## Ge6SiSn in #160
DFT (PBEsol) results
DOS within ~0.2 eV of E_F: 0.034 states/eV per atom

## Bi2SSn2Te4 in #160, using the Ge2Bi2STe4 cell parameters
r2SCAN+rVV10 results
average nearest-neighbor distance: 2.937 Å
⟨d⟩ from the Sn site to its 3 NNs: 2.803 Å